Simulation summary

Formula & Symmetry & Functional & Result \\
\hline
Ca2ThH8 & Immm & DFT (r2SCAN) & formation energy relative to the convex hull 0.0 meV/atom; cohesive energy (E_coh) 3.26 eV/atom; density 4.56 g/cc; formation energy per atom including spin-orbit coupling -0.643 eV/atom \\
TaCrCo & Imma & DFT (r2SCAN) & lightness (L*) 82; CIE a* -1; CIELAB b* 1; CIELAB chroma 1 \\
Cs3CaSn2Br9 & P-3m1 & r2SCAN+rVV10 shifted to the HSE06 gap & index of refraction at 589 nm for light polarized perpendicular to the c-axis 2.18; refractive index for 589 nm light polarised parallel to the c-axis 2.17 \\
Rb5CuP2 & R-3m & r2SCAN+rVV10 & splitting of the top two valence bands 0.22 eV \\